At the DFT (r2SCAN) level, BiGaO2 (space group R-3m) shows a formation energy per atom of -1.37 eV per atom.
According to DFT (r2SCAN), orthorhombic Ca₂OBr₂ (space group Pnma) has a formation energy per atom of -2.66 eV per atom.
According to DFT (r2SCAN), orthorhombic CuGe₂O₅ (space group Pmma) has a formation energy per atom of -1.49 eV per atom.
At the r2SCAN+rVV10 level, hexagonal Cs₃LiZnGaSb₃ (space group P6̄) shows a formation energy per atom of -0.57 eV per atom.
According to DFT (r2SCAN), Li2O2 (space group P21/c) has a formation energy per atom of -1.49 eV per atom. As measured, Li2O2 (P63/mmc) has a formation enthalpy of -1.645 eV/atom (298 K).
According to r2SCAN+rVV10, rhombohedral CsKSb (space group R3̄m) has a formation energy per atom of -0.57 eV per atom.
According to r2SCANh, rhombohedral CaScAuB₃C₃Bi (space group R3) has a formation energy per atom of -0.39 eV per atom.
At the DFT (r2SCAN) level, tetragonal BeO (space group P4₂/mnm) shows a formation energy per atom of -2.96 eV per atom. Measurements on BeO (P63mc) find a formation enthalpy of -608 kJ/mol (298 K).